{"formula": "Ba₂CuO₃", "sg": "Immm", "case": "+2.4% uniaxial deformation along [010]", "xc": "PET-OMAD-S (machine-learned potential)", "strain energy [meV atom⁻¹]": 3.019, "longitudinal stress in uniaxial tension (+) or compression (−) [GPa]": 2.481}
{"formula": "Mg₄CdHgS₆", "sg": "P2/m", "xc": "SCAN", "average electron effective mass [mₑ]": 0.29}
{"formula": "Sc₂SbSe", "sg": "R3̄m", "xc": "BEEF-vdW", "density of electronic states g(E) within roughly 0.2 eV on either side of the Fermi level [states/eV per atom]": 0.495, "mean magnitude of the group velocity on the Fermi surface [10⁵ m/s]": 4.732}
{"formula": "Cu₄HfZrSe₆", "sg": "Pm", "case": "+1.6% uniaxial deformation along [010]", "xc": "r2SCAN+D3(BJ)", "unit cell dimension a [Å]": 6.918, "lattice parameter b [Å]": 3.817, "c [Å]": 9.927, "mass per unit volume [g cm⁻³]": 6.436, "average nearest-neighbor distance [Å]": 2.467, "d_min(Se–first shell) [Å]": 2.445}
{"formula": "Ag₇Cu", "sg": "Fmmm", "xc": "PBEsol+D3(BJ)", "density of electronic states g(E) within roughly 0.2 eV on either side of the Fermi level [states/eV per atom]": 0.274}
{"formula": "Sc₄HfTaCo₆", "sg": "I4/mmm", "xc": "HSE12s", "V/N [Å³/atom]": 16.7}
{"formula": "InGa₄Al₂As₇", "sg": "R3m", "xc": "r2SCAN", "formation enthalpy [eV atom⁻¹]": -0.48}
{"formula": "MnFePdNi₉", "sg": "P4mm", "xc": "PET-OMat-S (machine-learned potential)", "bulk modulus K [GPa]": 181}
{"formula": "MnRhAu", "sg": "P4/nmm", "xc": "PBEsol", "formation enthalpy [eV atom⁻¹]": 0.01}
{"formula": "Ta4HfW5", "sg": "P4/mmm", "xc": "r2SCAN", "theoretical energy gap [eV]": 0.00}
{"formula": "TaCoGe2", "sg": "P4/nmm", "xc": "HSE06", "wavenumber of the lowest-lying optical phonon at the Brillouin zone centre (negative if imaginary) [cm-1]": 84.88}
{"formula": "carbon bisulfide (CS₂)", "sg": "Pbcn", "xc": "r2SCAN+D3(BJ)", "V/N [Å³/atom]": 26.1}